Simulation summary

Boltzmann equation in r2SCAN+U predicts that Cu5Cr2O10 (P-1) (remark: without scattering by spins) has a ratio of κ<sub>ph</sub> along the most conductive direction to that along the least conductive (300 K, Boltzmann equation, r²SCAN+U) of 1.90, a smallest principal value of the lattice thermal conductivity tensor at room temperature from the Boltzmann transport equation with r²SCAN+U of 2.11 W m⁻¹ K⁻¹ and a mean phonon thermal conductivity κ<sub>ph</sub> at room temperature calculated using r2SCAN with a Hubbard U correction of 2.80 W m⁻¹ K⁻¹.

r²SCAN gives BaZnIn (Pnma) an E<sub>form</sub> of -0.42 eV per atom.

r²SCAN predicts that HfNi4P2 (P42/mnm) has an E<sub>form</sub> of -0.80 eV per atom.

G0W0 with spin-orbit coupling gives Na<sub>2</sub>Ca<sub>3</sub>I<sub>8</sub> (C2/m, no. 12) a calculated E<sub>g</sub> of 5.94 eV.

r²SCAN gives the (111) facet of CdIn<sub>5</sub>O<sub>8</sub> (F-43m, no. 216) a surface energy σ of 0.79 J/m².

HSE06 predicts that Bi<sub>3</sub>SbTe<sub>6</sub> (R3m, no. 160) has a calculated E<sub>g</sub> of 0.99 eV.

HSE06 gives CuHgAuSiS<sub>4</sub> (I-4, no. 82) a calculated lowest direct bandgap of 1.13 eV.

r2SCAN+rVV10 predicts that the (20-1) facet of Sc<sub>5</sub>GeTe<sub>5</sub> (C2/m, no. 12) has a surface energy σ of 0.65 J/m².